formula & space group & case & functional & remark & result \\
\hline
GeSi5C2 & Amm2 & at 1.5 GPa & LDA & - & electronic density of states near the Fermi level (within about 0.2 eV) 0.146 states/eV per atom \\
Ni3Si & Fm-3m & - & r2SCAN+rVV10 & - & electronic density of states near the Fermi level (within about 0.2 eV) 0.640 states/eV per atom; mean carrier speed at the Fermi energy 4.724 10⁵ m/s \\
calcium copper fluoride (CaCuF$_6$) & R$\bar{3}$ & - & r2SCAN+D3(BJ)-ATM & doubtful: the average over energy may be far from the value at the Fermi level itself, and can even change the other way & electronic density of states near the Fermi level (within about 0.2 eV) 0.638 states/eV per atom \\
Ba-Pd-Ag-Cd compound BaPdAgCd & R3m & at the lattice parameters of BaPdAgIn & r2SCAN & - & electronic density of states near the Fermi level (within about 0.2 eV) 0.422 states/eV per atom; mean carrier speed at the Fermi energy 6.171 10⁵ m/s; direction-averaged Drude plasma frequency 4.486 eV; Drude ħω_p (ab-plane component) 5.069 eV; ħω_p,c 2.997 eV; bulk resistivity × MFP, directional mean 18.70 10⁻¹⁶ Ω m² \\